- F2 adsorbed on the α-cristobalite SiO2 (101) surface (4.9 single silanols nm⁻²), molecular adsorbate, areal density 0.61 nm⁻²: HSE06-D3//r²SCAN+rVV10 (remark: the same calculation in r2SCAN+rVV10 missed its lab check; at best metastable, as a reacted form is lower in r2SCAN+rVV10) adsorbate binding energy Eb (more negative = stronger binding) -0.07 eV